First-principles data

When the point defect Cu_Si in zinc-blende SiGe [#216] (chemically ordered alloy, defect charge -3) is calculated with r2SCAN meta-GGA (remark: such values missed their lab check; one k-point can split like atoms by about 0.3 eV), the initial-state Ge 2p core-level binding energy shift relative to the pristine crystal, averaged over 3 atoms at 2.3 Å from the defect center (lower value of 2 inequivalent site types at that distance) is -1.62 eV and the initial-state Ge 2p core-level shift (CLS, binding-energy scale) from pristine bulk for one atom in the shell 2.3 Å from the defect center, higher in value of the shell's 2 site classes is -1.56 eV.